First-principles data

At the DFT (PBEsol) level, orthorhombic Cd₄HgSe₂Te₃ (Imm2) (+1% (100) biaxial strain) shows an atomic volume of 32 A^3/atom.
According to PBE+D3(BJ), tetragonal MgSnO₂ (P4mm) (under 6 GPa pressure) has an average electron effective mass of 0.42 m0.
At the DFT (PBE) level, tetragonal tungsten(VI) oxide (P4̄2₁m) (+1% (001) biaxial strain) (remark: doubtful) shows a hole effective mass m_h* harmonically averaged over directions of 1.849 m0.
At the r2SCAN+D4 level, AgInTe2 (R-3m) shows a ΔE_f of -0.3 eV atom⁻¹. In experiments on AgInTe2 (I-42d), the formation enthalpy is -123 kJ/mol.